Simulation summary

[r2SCAN+rVV10] Ag5Cd3(31-2) slab [C2/m, monoclinic]: work function = 4.53 eV
[r²SCAN] L10 PtCd(201) slab: work function = 4.35 eV